Computed values

Q: What does MS2 give for Ge at the P position (site 4 of 5) in monoclinic In4Al4P5Sb3 (Pm) (1 of 10 replaced) (remark: doubtful: it includes the strain energy of another functional's geometry)?
A: The substitution energy is 1.17 eV.

Task: estimate the BEEF-vdW result for Si at the O position (6-fold site) in tetragonal SrRuO3 (I4/mcm) (1 of 24 replaced) (remark: doubtful: it includes the strain energy of another functional's geometry).
Answer: substitution energy 5.53 eV

Task: estimate the PET-MAD-S 1.6 (machine-learned potential) result for Cu at the Ru position (site 2 of 3) in monoclinic Ru5Rh2Al7 (P2/m) (1 of 10 replaced).
Answer: substitution energy 0.14 eV

Task: estimate the PET-OMat-S (machine-learned potential) result for La substituting for Ba (12-fold site) in Ba8Sr6Ir (R-3) (1 in 16).
Answer: substitution energy 0.80 eV

Task: estimate the r2SCAN meta-GGA result for Zn at the Ge position (site 1 of 3) in trigonal HfCo6Ge4Si2 (P312) (1 of 12 replaced).
Answer: substitution energy 0.37 eV

Task: estimate the SevenNet-0+D3(BJ) (machine-learned potential) result for Zn substituting for Ga (site 1 of 2) in Ga2Al3P3Sb2 (Cm) (1 in 6).
Answer: substitution energy 0.15 eV

Q: What does HSE06 hybrid DFT give for Cd substituting for Au in Mg2AuAg (Fm-3m) (1 in 16) (remark: doubtful)?
A: The substitution energy is 1.10 eV.

Task: estimate the r2SCAN meta-GGA result for Cr at the Re position in cubic NaReF6 (Fm-3m) (1 of 4 replaced) (remark: doubtful: the run may have ended in a false, metastable or unconverged electronic or spin state).
Answer: substitution energy -1.01 eV

Task: estimate the HSE06 hybrid DFT result for Ag at the Ga position in rhombohedral LaGaO3 (1 of 8 replaced).
Answer: substitution energy 6.78 eV

Q: What does r2SCAN meta-GGA give for O at the S position in orthorhombic Cu3NbS2Te2 (Cmm2) (1 of 8 replaced)?
A: The substitution energy is -0.73 eV.

Q: What does MACE-MPA-0 (machine-learned potential) give for Er at the Th position in cubic Mg2Th (Fd-3m) (1 of 8 replaced)?
A: The substitution energy is -0.06 eV.

Task: estimate the PET-OMAD-S+D3(BJ) (machine-learned potential) result for Y at the In position in rhombohedral In6GaN7 (R-3) (1 of 12 replaced).
Answer: substitution energy -4.17 eV

Task: estimate the SevenNet-l3i5+D3(BJ) (machine-learned potential) result for Zn substituting for Ga (site 2 of 2) in InGaP2 (P1) (1 in 8).
Answer: substitution energy 0.45 eV

Task: estimate the vdW-DF2 result for Mg at the Co position in L21 NbCo2Al (1 of 16 replaced) (remark: doubtful: it includes the strain energy of another functional's geometry).
Answer: substitution energy 1.61 eV

Q: What does DFT (PBEsol) give for C at the B position in tetragonal Mg3BN3 (P4/mmm) (1 of 8 replaced)?
A: The substitution energy is 2.80 eV.

Q: What does r2SCAN meta-GGA give for Hf at the Ti position in tetragonal Pb2TiNbO6 (P4/mmm) (1 of 4 replaced) (remark: doubtful)?
A: The substitution energy is -0.58 eV.

Task: estimate the DFT (PBEsol) result for Hf substituting for Y in Mg3Y3CuSi2 (P-62m) (1 in 9).
Answer: substitution energy 0.97 eV

Q: What does DFT (PBEsol) give for Sc at the Ti position (12-fold site) in triclinic Ti5Co2 (P-1) (1 of 20 replaced)?
A: The substitution energy is 0.44 eV.

Q: What does DFT (PBEsol) give for Hg substituting for Ga in MgGa2SnAs4 (I-42m) (1 in 10)?
A: The substitution energy is 1.23 eV.

Q: What does AM05 give for Mg at the Cd position in tetragonal CdAs2 (I4122) (1 of 8 replaced) (remark: doubtful: it includes the strain energy of another functional's geometry)?
A: The substitution energy is -0.76 eV.

Task: estimate the DFT (PBEsol) result for Zn at the Co position (site 1 of 2) in cubic Ti6Co7Al16 (Fm-3m) (1 of 7 replaced).
Answer: substitution energy 1.50 eV

Q: What does PET-OMat-S (machine-learned potential) give for Ti at the Hf position in C14 HfMn2 (1 of 12 replaced)?
A: The substitution energy is 0.04 eV.

Task: estimate the DFT (PBEsol) result for Ga at the Fe position in L10 NiFe (P4/mmm) (1 of 16 replaced).
Answer: substitution energy -0.72 eV

Task: estimate the SCAN+rVV10 result for Re substituting for Hg in zinc-blende HgSe (F-43m) (1 in 16) (remark: doubtful: it includes the strain energy of another functional's geometry).
Answer: substitution energy 2.60 eV